DFT results

compound & space group & functional & result \\
\hline
monoclinic VNbMnO$_{6}$ & No. 8 & r²SCAN+U & elastic constant (C11) 175 GPa; elastic constant (C12) 85.9 GPa; elastic constant (C13) 70.6 GPa; elastic constant (C22) 254 GPa; elastic constant (C23) 73.2 GPa; elastic constant (C33) 131 GPa \\
monoclinic In$_{2}$NiNa$_{3}$O$_{6}$ & No. 12 & r²SCAN+U & electron density of states mass 9.6 m_e; effective density of conduction states at 300 K 7.4e+20 per cm³; distance to the next conduction band of its spin 1.76 eV; hole mass 7.2 m_e; hole density of states mass 5.4 m_e; effective density of valence states at 300 K 3.2e+20 per cm³ \\